Simulation summary

According to GGA-PBE, an In2WO6(001) slab [P42/mnm, tetragonal] (14.5 Å thin film) has an electron affinity of 3.51 eV.
At the MS2 level, an ordered Ga0.8Al0.2As(11-20) slab [Cm, monoclinic] (8.1 Å thin film) shows an electron affinity of 4.05 eV.
Experimentally, MoO3 (Pnma) has an electron affinity of 6.4 eV. According to GGA-PBEsol, a nanosheet of epsilon-MoO3 (3 layers thick) has an electron affinity of 6.56 eV.
At the GGA-PBEsol level, a film, in (11-20) orientation, of ordered InP0.5Sb0.5 (parent-cubic {110} orientation, thickness of about 9 Å, with replacement of the outermost antimony by arsenic) shows an electron affinity of 4.09 eV.
According to PBE+D3(BJ), a nanosheet of WSSe [R3m, rhombohedral] (1 monolayer) (remark: doubtful) has an electron affinity of 3.24 eV.
According to RPBE, a Ga2AlSbAs2(100) slab [Imm2, orthorhombic] (4.1 Å thin film) has an electron affinity of 3.49 eV.
At the HSE03 level, a nanosheet of BiSbSeTe2 [P2/m, monoclinic] (1 monolayer) shows an electron affinity of 4.39 eV.
At the HSE level, a nanosheet of BiSb3Se3Te3 (remark: doubtful) shows an electron affinity of 4.17 eV.
At the PBE+D3 level, a sheet of Sn2S3Se [Cm] (1 layer) (remark: doubtful) shows an electron affinity of 5.13 eV.
According to DFT-LDA, an ordered GaAs0.5P0.5(010) slab [Cm, monoclinic] (5.9 Å thin film) has an electron affinity of 4.81 eV.
At the optB88-vdW level, a nanosheet of Zr2SnPtS8 [C2/m, monoclinic] (2 layers thick) shows an electron affinity of 5.57 eV.
At the GGA-PBE level, the (10-10) surface of InGa2Al3Sb6 [P31m] (20.0 Å film) shows an electron affinity of 3.98 eV.